Pd₂InAs(100) slab (Pmn2₁), 3.5 Å thin film
functional: DFT (r2SCAN)
density of states within about 0.2 eV of the Fermi level: 0.589 states/eV per atom

SrHg, (110) thin film, thickness ~8 Å, Ba replacing the outermost Sr atoms
functional: DFT-PBE
density of states within about 0.2 eV of the Fermi level: 1.051 states/eV per atom

IrCo6 (C2/m)
functional: DFT-PBEsol
density of states within about 0.2 eV of the Fermi level: 1.346 states/eV per atom
spin polarisation near the Fermi level: -41.11 %
largest spin moment on one atom: 1.684 μB

NbWMoC3 (Amm2)
functional: DFT-PBEsol
density of states within about 0.2 eV of the Fermi level: 0.484 states/eV per atom

Lu2Pd2In (P4/mbm), (100) surface, 7.5 Å film
functional: optB86b-vdW
remark: doubtful
density of states within about 0.2 eV of the Fermi level: 0.623 states/eV per atom

NbMoAs₂(100) slab (Imm2), 10.0 Å thin film
functional: DFT (LDA)
density of states within about 0.2 eV of the Fermi level: 0.801 states/eV per atom

bcc Fe (Im-3m), (110) surface, 9.9 Å film
functional: DFT-PBEsol
density of states within about 0.2 eV of the Fermi level: 1.151 states/eV per atom
spin polarisation near the Fermi level: 21.54 %
largest spin moment on one atom: 2.431 μB

W₂Co₂BAs(100) slab (Pmn2₁), 5.1 Å thin film
functional: DFT (LDA)
density of states within about 0.2 eV of the Fermi level: 0.897 states/eV per atom

TiAl₄, (001) thin film, ~10 Å thick ({310} of the parent cubic lattice)
functional: PBE+rVV10L
density of states within about 0.2 eV of the Fermi level: 0.647 states/eV per atom

BiSb, (112̄0) thin film, thickness ~9 Å, Sn replacing the outermost Sb atoms
functional: DFT-PBEsol
density of states within about 0.2 eV of the Fermi level: 0.473 states/eV per atom

Ti₂CN(110) slab (P4/mmm), 4.2 Å thin film
functional: DFT (r2SCAN)
density of states within about 0.2 eV of the Fermi level: 0.340 states/eV per atom

Ni₂CuSn(100) slab (Ama2), 8.5 Å thin film
functional: DFT-PBE
density of states within about 0.2 eV of the Fermi level: 0.670 states/eV per atom

AuNiSn (I4/mmm)
functional: DFT (r2SCAN)
density of states within about 0.2 eV of the Fermi level: 0.640 states/eV per atom

Hf₄ZnSn(010) slab (C2/m), 3.6 Å thin film
functional: DFT-PBEsol
density of states within about 0.2 eV of the Fermi level: 1.175 states/eV per atom

SrLaPd₄As₄ (C2/m)
functional: DFT-PBE
density of states within about 0.2 eV of the Fermi level: 0.373 states/eV per atom

YCl (R3̄m), ultrathin sheet, thickness 1 layer
functional: LDA (VWN)+SOC
density of states within about 0.2 eV of the Fermi level: 1.727 states/eV per atom